[r2SCAN meta-GGA] tetragonal Ag8Cd in I4/mmm, #139: shear modulus G = 28 GPa, Young's modulus (Y) = 78 GPa
[r2SCAN meta-GGA] HfNiAu in I4mm: shear modulus G = 64 GPa, Young's modulus (Y) = 171 GPa
[r2SCAN+rVV10] LaZn2PN4 in I-42m: shear modulus G = 82 GPa, Young's modulus (Y) = 213 GPa
[r2SCAN meta-GGA] hexagonal La2Si3O9 in P63/m, #176: shear modulus G = 32 GPa, Young's modulus (Y) = 81 GPa
[r2SCAN meta-GGA] orthorhombic Fe3Ni5 in Cmmm, #65: shear modulus G = 93 GPa, Young's modulus (Y) = 241 GPa
[r2SCAN meta-GGA] hexagonal ZrNi2Zn3 in P6/mmm, #191: shear modulus G = 67 GPa, Young's modulus (Y) = 175 GPa
[r2SCAN meta-GGA] orthorhombic K3AuSi4 in Pmmn, #59: shear modulus G = 12 GPa, Young's modulus (Y) = 31 GPa
[r2SCAN+rVV10] monoclinic samarium calcium oxoborate in Cm, #8: shear modulus G = 41 GPa, Young's modulus (Y) = 109 GPa
[r2SCAN+rVV10] monoclinic Sc3Te2Se2 in C2/m, #12: shear modulus G = 37 GPa, Young's modulus (Y) = 92 GPa
[r2SCAN+rVV10] monoclinic Rb2InGe4As7 in Cm, #8: shear modulus G = 18 GPa, Young's modulus (Y) = 42 GPa
[r2SCAN meta-GGA] orthorhombic Sr3Ni4Zn4 in Immm, #71: shear modulus G = 24 GPa, Young's modulus (Y) = 63 GPa
[r2SCAN meta-GGA] orthorhombic YRhGe2 in Cmcm, #63: shear modulus G = 32 GPa, Young's modulus (Y) = 87 GPa
[r2SCAN meta-GGA] monoclinic Sc3SbS2 in C2/c, #15: shear modulus G = 51 GPa, Young's modulus (Y) = 129 GPa
[r2SCAN+rVV10] monoclinic silver sulphite in P21/c, #14: shear modulus G = 13 GPa, Young's modulus (Y) = 37 GPa
[r2SCAN+D4] trigonal GST-147: shear modulus G = 21 GPa, Young's modulus (Y) = 52 GPa
[r2SCAN meta-GGA] cubic PtAg7 in Fm-3m, #225: shear modulus G = 39 GPa, Young's modulus (Y) = 105 GPa
[r2SCAN+U] layered LiCrO2 in R-3m: shear modulus G = 87 GPa, Young's modulus (Y) = 216 GPa
[r2SCAN meta-GGA] tetragonal BaAgGa6 in P4/mmm, #123: shear modulus G = 30 GPa, Young's modulus (Y) = 77 GPa
[r2SCAN meta-GGA] monoclinic Hf2Cr2C3 in C2/m, #12, spin-paired calculation: shear modulus G = 146 GPa, Young's modulus (Y) = 360 GPa
[DFT (PBEsol)] rhombohedral Ni4AlSi3 in R3, #146: shear modulus G = 69 GPa, Young's modulus (Y) = 185 GPa
[r2SCAN meta-GGA] Cu2CdO4 in I41/a: shear modulus G = 56 GPa, Young's modulus (Y) = 150 GPa
[DFT (PBEsol)] orthorhombic Pt3Cu3Al2 in Pmmm, #47: shear modulus G = 83 GPa, Young's modulus (Y) = 220 GPa
[r2SCAN meta-GGA] cubic ZrNiCuZn in F-43m, #216: shear modulus G = 32 GPa, Young's modulus (Y) = 89 GPa
[r2SCAN meta-GGA] rhombohedral RbDyO2 in R-3m, #166: shear modulus G = 53 GPa, Young's modulus (Y) = 133 GPa
[r2SCAN meta-GGA] tetragonal MgTaRh2 in I4/mmm, #139: shear modulus G = 82 GPa, Young's modulus (Y) = 217 GPa
[r2SCAN meta-GGA] cubic LiIn in Fd-3m, #227: shear modulus G = 17 GPa, Young's modulus (Y) = 45 GPa
[r2SCAN meta-GGA] orthorhombic Sr3Mg3Hg8 in Immm, #71: shear modulus G = 16 GPa, Young's modulus (Y) = 44 GPa
[r2SCAN meta-GGA] cubic FeIr7 in Fm-3m, #225: shear modulus G = 212 GPa, Young's modulus (Y) = 528 GPa
[r2SCAN meta-GGA] rhombohedral Tb2CoOs3 in R-3m, #166: shear modulus G = 43 GPa, Young's modulus (Y) = 120 GPa
[r2SCAN+U] orthorhombic NaFeSnO4 in Pnma, #62: shear modulus G = 69 GPa, Young's modulus (Y) = 176 GPa
[DFT (PBEsol)] orthorhombic Sc6SbSe4 in Cmcm, #63: shear modulus G = 40 GPa, Young's modulus (Y) = 104 GPa
[r2SCAN meta-GGA] tetragonal TiCuAl2 in P4/mmm, #123: shear modulus G = 83 GPa, Young's modulus (Y) = 205 GPa